Compound; System; Method; Remark; log10[uptake rate on Cu(111) / uptake rate on SiOCH] at 150 °C; log10[uptake rate on Cu(111) / uptake rate on SiOCH] at 250 °C; log10[uptake rate on Cu(111) / uptake rate on SiOCH] at 350 °C
bare Cu(111) versus methylated amorphous SiO2 (a model of SiOCH), with 2.8 Si-CH3 and 1.4 OH per nm²; "initial uptake of bis(cyclopentadienyl)ruthenium after the inhibitor pyridine (100 Pa; a layer with a one-molecule gap in each cell wherever it stays), precursor at 10 Pa"; transition-state theory on r²SCAN+rVV10 (no better than guessing on published processes); "this method missed its lab check on sticking probabilities; first steps on ideal surfaces, not a film's selectivity; one patch of a glass that a learned potential made; the slab may have a lower form; this approach missed its lab check on selectivity; uptake on Cu(111) is rough; uptake on SiOCH may be too low"; 7.0; 4.9; 11.1